DFT results

We ran DFT-r2SCAN on a C dangling bond (backed by three Si) with added S near the interface of SiO2 on the polar faces of 4H-SiC (1.0 Å into the 4H-SiC from interface 2, the C face, (000-1), of 4H-SiC against SiO2) (remark: one site in one model; the site was built around H, so may be tight; a lower structure may be missing; not checked against measurements) and found that its passivation reaction energy (negative if exothermic) exchanging atoms with orthorhombic S8 (Fermi level at mid-gap of 4H-SiC) is 1.01 eV and its passivation reaction energy (negative if exothermic) from H2S, releasing H2 (Fermi level at mid-gap of 4H-SiC) is 1.29 eV.
When the S-decorated V_As near the interface between Al2O3 and cation-terminated In0.5Ga0.5As(001) (2.0 Å below interface 1 on the In0.5Ga0.5As side, top Al2O3/cation-terminated In0.5Ga0.5As(001) interface) is calculated with DFT-r2SCAN (remark: one site in one model; includes a wider rearrangement of the stack; not checked against measurements), the passivation reaction energy (negative if exothermic) exchanging atoms with orthorhombic S8 (Fermi level at mid-gap of In0.5Ga0.5As) is -2.35 eV and the passivation reaction energy (negative if exothermic) from H2S, releasing H2 (Fermi level at mid-gap of In0.5Ga0.5As) is -2.07 eV.
We ran DFT-r2SCAN on a Si dangling bond (backed by two N and one O) with added S near the interface of SiO2 on Si3N4 (z = 0.7 Å into amorphous Si3N4, with z = 0 at interface 2) (remark: one site in one model; the site was built around H, so may be tight; a lower structure may be missing; not checked against measurements) and found that its passivation energy E_pass (orthorhombic S8 reference, negative = exothermic) at midgap Fermi level of amorphous Si3N4 is -0.97 eV and its E_pass for H2S passivation with H2 evolution, negative if exothermic, E_F = midgap of amorphous Si3N4 is -0.69 eV.
We ran HISS on a complex of sulfur with a Si dangling bond (back-bonded to 2 Si + 1 O) in the near-interface region of HfO2 on Si(001) (0.5 Å inside the Si from interface 1, where its top (001) surface meets HfO2) (remark: one site in one model; the site was built around H, so may be tight; a lower structure may be missing; the passivant also bonds to other atoms; not checked against measurements) and found that its passivation reaction energy (negative if exothermic) exchanging atoms with orthorhombic S8 (Fermi level at mid-gap of Si) is -1.43 eV and its passivation energy E_pass (H2S in, H2 out, negative = exothermic) at midgap Fermi level of Si is -0.93 eV.